Computed values

Al-doped rutile TiO₂ with 2 Al replacing Ti and 2 interstitial H per 8 formula units, energetically most favorable arrangement found, stress-free (P1), referred to the ideal rutile cell with a ≤ b | DFT-PBEsol (remark: not checked against measurements; undoped rutile TiO2 comes out much too soft; includes local shifts around the defects) | average polar shift of Ti in the a direction: 0.034 angstrom | average b-axis polar displacement of titanium atoms: 0.014 angstrom | average polar displacement of Ti along c: 0.033 angstrom | point-charge polarization with formal ionic charges: 6.3 μC cm⁻²